Calculated properties

## Ge3Si2C in P3m1, (11-20) surface, 9.2 Å film
GAM results
E_vac − E_CBM: 4.3 eV

## GaAl2N3 in I-4m2, tetragonal, (100) face, slab thickness = 4.7 Å
HSE06 hybrid DFT results
E_vac − E_CBM: 3.3 eV

## ordered InP0.25As0.75 in Cm, monoclinic, (010) face, slab thickness = 8.5 Å
DFT (PBEsol) results
E_vac − E_CBM: 4.1 eV

## ordered Ga0.5Al0.5Sb in I-42d, tetragonal, (110) face, slab thickness = 4.3 Å
HSE06 hybrid DFT results
E_vac − E_CBM: 3.6 eV

## hexagonal Gd2O2S in P-3m1, (10-11) surface, 8.9 Å film
r2SCAN meta-GGA results
E_vac − E_CBM: 1.5 eV

## K2HgSeTe in P21/m, monoclinic, (010) face, slab thickness = 9.1 Å
r2SCAN+D3(BJ)-ATM results
E_vac − E_CBM: 2.6 eV

## Ca2Ge3O8 in C2/m, monoclinic, (110) face, slab thickness = 10.3 Å
r2SCAN meta-GGA results
E_vac − E_CBM: 3.1 eV

## Ca2Ni3O8 in C2/m, monoclinic, (110) face, slab thickness = 15.0 Å
DFT-LDA results
E_vac − E_CBM: 5.2 eV

## HfTeSe4 in C2/m, sheet, 1 layer
DFT-LDA results
E_vac − E_CBM: 4.9 eV

## Pb3Sn2S4Se in I4mm, (110) surface, 11.7 Å film
DFT (PBEsol) results
E_vac − E_CBM: 3.4 eV

## Cs2InBiI6 in R-3, (10-10) surface, 5.1 Å film
DFT-LDA results
E_vac − E_CBM: 4.2 eV

## Pb2SnS3, (100) surface slab, roughly 8 Å in thickness, a {110} face of the cubic parent, outermost lead substituted with cadmium
rVV10 results
E_vac − E_CBM: 4.3 eV

## Mg2MnCl6, isolated sheet
HSE06 hybrid DFT results
E_vac − E_CBM: 2.9 eV

## MgCdZn2Te4 in R3m, (11-20) surface, 6.6 Å film
DFT-LDA results
E_vac − E_CBM: 3.5 eV

## KYTe2 in R-3m, rhombohedral, (10-10) face, slab thickness = 7.7 Å
HSE06 hybrid DFT results
E_vac − E_CBM: 3.8 eV

## AcHO2 in P21/m, monoclinic, (100) face, slab thickness = 4.3 Å
DFT-LDA results
E_vac − E_CBM: 1.9 eV